DFT results

1. CuAuSn in I4/mmm: OFR2 computed band gap 0.00 eV
2. Nb$_2$WMo$_4$ in Fmm2, +2.4% axial strain in the [010] direction: r2SCAN meta-GGA computed band gap 0.00 eV
3. Cu$_2$ZnGaTe$_4$ in I$\bar{4}$, +1% axial strain in the [100] direction: HSEsol computed band gap 0.00 eV
4. Nb$_2$NiBi in P2$_1$/m: HISS computed band gap 0.00 eV
5. CTe$_2$ in R$\bar{3}$c: DD-RSH-CAM computed band gap 1.88 eV
6. TiPt$_2$S$_5$Se in Cm: DFT-LDA computed band gap 0.51 eV
7. FeSbO4 in I41md, +2.4% biaxial strain in the (001) plane, other dimensions held: DFT (PBEsol) (remark: doubtful: the gap is so narrow that the bands may be crossed or inverted) computed band gap 0.13 eV
8. NiPd$_2$Fe in P4/mmm: WC computed band gap 0.00 eV